* β-gallia, oxygen vacancy neighboring a substitutional calcium impurity at the gallium site (V<sub>O</sub>–Ca<sub>Ga</sub>), charge +3, spin 1, on the Ga site with 4 O at a mean 1.84 Å and the O site with 3 Ga at a mean 1.91 Å, about C1 symmetry, nucleus: Ga with 6 O at 1.92 to 2.07 Å, 2.07 Å from the atom with the most spin, mean of 2 alike: r²SCAN on HSE06 geometries (remark: the sign means little, as η is near 1) quadrupole coupling eQVzz/h of ⁶⁹Ga -12.8 MHz
* wurtzite gallium(III) nitride (space group P6<sub>3</sub>mc), substitutional magnesium impurity at the gallium site neighboring a substitutional iron impurity at the gallium site (Mg<sub>Ga</sub>–Fe<sub>Ga</sub>), charge 0, spin 2, about Cs symmetry, nucleus: Ga with 4 N at 1.94 to 1.97 Å, 3.2 Å from the atom with the most spin, mean of 2 alike: PBEsol on HSE06 geometries quadrupole coupling eQVzz/h of ⁶⁹Ga 8.25 MHz, net spin on the atom (in its Voronoi cell) 0.012 electrons